Calculated properties

compound & space group & case & functional & result \\
\hline
Zr2AgNi3In2 & P-4m2 & +1.5% uniaxial strain along [001] & DFT-LDA & calculated VBM–CBM gap 0.00 eV \\
Sc₄CdCu₂Zn & R3̄m & -1.5% biaxial strain in the (0001) plane & HSEsol+SOC & density of states within about 0.2 eV of the Fermi energy 0.558 states/eV per atom; E_strain 5.063 meV per atom; average in-plane stress (tensile positive) -3.084 GPa \\